{"compound": "CoCe2Ge", "space_group": "No. 11", "method": "r2SCAN", "D(EF) [per eV per atom]": 1.06}
{"compound": "Zr2Pd4GaAl", "space_group": "P-3m1", "method": "r2SCAN", "D(EF) [per eV per atom]": 0.66}
{"compound": "Al5Ag2Ca", "space_group": "No. 71", "method": "r2SCAN", "D(EF) [per eV per atom]": 0.26}
{"compound": "ordered Sn2Sb0.5As2.5", "space_group": "No. 139", "method": "r2SCAN", "D(EF) [per eV per atom]": 0.35}
{"compound": "CaMg4Ge2", "space_group": "P42/mnm", "method": "r2SCAN", "D(EF) [per eV per atom]": 0.32}
{"compound": "Sc4Mg5Zr", "space_group": "P4/mmm", "method": "r2SCAN", "D(EF) [per eV per atom]": 0.93}
{"compound": "ZrCu2Ga3", "space_group": "Cmmm", "method": "r2SCAN", "D(EF) [per eV per atom]": 0.32}
{"compound": "ZnRhNiFe", "space_group": "No. 216", "method": "r2SCAN", "D(EF) [per eV per atom]": 0.75}